DFT results

When the gas-phase reaction Mo(CH2CHCH2)Cp(CO)2 → MoCp(CO)2 + CH2CHCH2 is calculated with PBE0-D3(BJ) (remark: not checked against measurements; a ground state's spin is unsure), the reaction enthalpy at 298 K is 329.3 kJ/mol and the reaction entropy at 298 K and 1 bar is 204 J/(mol K).

When the gas-phase reaction SiCl3OCH(CH3)2 → SiCl3OCHCH3 + CH3 is calculated with r2SCAN+rVV10//PBE0-D3(BJ) (remark: not checked against measurements), the reaction enthalpy at 298 K is 337.5 kJ/mol.

When the gas-phase reaction Ru(CH2CHCH2)2(cod) → Ru(CH2CHCH2)(cod) + CH2CHCH2 (cod: 1,5-cyclooctadiene) is calculated with CCSD(T)//PBE0-D3(BJ) (remark: not checked against measurements; the program warned about an electronic state), the reaction enthalpy at 298 K is 276.0 kJ/mol.

We ran CCSD(T)//PBE0-D3(BJ) on the gas-phase reaction TiCp(NMe2)3 + HF → TiCpF(NMe2)2 + HNMe2 (remark: not checked against measurements) and found that its reaction enthalpy at 298 K is -95.2 kJ/mol.

When the gas-phase reaction Mo(EtCp)2H2 + NH3 → Mo(EtCp)2H(NH2) + H2 is calculated with CCSD(T)//PBE0-D3(BJ) (remark: not checked against measurements), the reaction enthalpy at 298 K is 63.9 kJ/mol.

When the gas-phase reaction Hf(N(CH3)2)3Cp → Hf(N(CH3)2)2(CH3N)Cp + CH3 is calculated with ωB97M-V//PBE0-D3(BJ) (remark: not checked against measurements), the reaction enthalpy at 298 K is 341.6 kJ/mol.

We ran ωB97M-V//PBE0-D3(BJ) on the gas-phase reaction HfCp2(OiPr)2 → HfCp2H(OiPr) + Me2CO (remark: not checked against measurements) and found that its reaction enthalpy at 298 K is 175.2 kJ/mol, its Gibbs energy of reaction at 298 K and 1 bar is 116 kJ/mol, its Gibbs energy of reaction at 500 K and 1 bar is 74 kJ/mol and its Gibbs energy of reaction at 700 K and 1 bar is 33 kJ/mol.

We ran ωB97M-V//PBE0-D3(BJ) on the gas-phase reaction Al(CH2CHCH2)I2 → AlI2 + CH2CHCH2 (remark: not checked against measurements) and found that its reaction enthalpy at 298 K is 271.0 kJ/mol.

When the gas-phase reaction Ta(NtBu)H(NEt2)2 → Ta(NtBu)(NEt2) + HNEt2 is calculated with ωB97M(2)//PBE0-D3(BJ) (remark: not checked against measurements), the reaction enthalpy at 298 K is 339.4 kJ/mol.

We ran optB88-vdW//PBE0-D3(BJ) on the gas-phase reaction Ru(dmpd)2 → Ru(dmpd) + dmpd (dmpd: 2,4-dimethylpentadienyl) (remark: not checked against measurements) and found that its reaction enthalpy at 298 K is 434.6 kJ/mol.

We ran ωB97M-V//PBE0-D3(BJ) on the gas-phase reaction ZnH(OMe) → Zn + MeOH (remark: not checked against measurements) and found that its reaction enthalpy at 298 K is 20.3 kJ/mol, its Gibbs energy of reaction at 298 K and 1 bar is -10 kJ/mol, its Gibbs energy of reaction at 500 K and 1 bar is -32 kJ/mol and its Gibbs energy of reaction at 700 K and 1 bar is -53 kJ/mol.

When the gas-phase reaction GeMe3(vinyl) → GeHMe3 + C2H2 is calculated with PBE0-D3(BJ) (remark: not checked against measurements), the reaction enthalpy at 298 K is 185.6 kJ/mol and the reaction entropy at 298 K and 1 bar is 135 J/(mol K).